Hartree-Fock gives ZnTe (P4$_{2}$/mnm) (+1.5% shear strain between [110] and [001]) a computed bandgap of 8.08 eV. Measurements on unstrained ZnTe (phase not stated) find a band gap of 2.26 eV (300 K, direct; zincblende and wurtzite not distinguished).